V_Si near the interface of SiO2 on strain-relaxed Si0.25Ge0.75(001), 8.0 Å into the Si0.25Ge0.75 from interface 1, at a site bonded to 3 Ge + 1 Si | HSE06 (remark: one site in one model; one charge is only metastable; includes a wider rearrangement of the stack; the carrier is trapped on other atoms nearby; not converged with the cell's size; this method missed its lab check) | ε_vert(+1→0) − E_VBM(Si0.25Ge0.75) 0.01 eV | energy gained by relaxing the defect in charge state 0 from the geometry of charge state +1 0.15 eV | ε_vert(0→+1) − E_VBM(Si0.25Ge0.75) -0.35 eV | energy gained by relaxing the defect in charge state +1 from the geometry of charge state 0 0.20 eV | configuration-coordinate difference ΔQ between the +1 and 0 charge states 4.1 amu^½ Å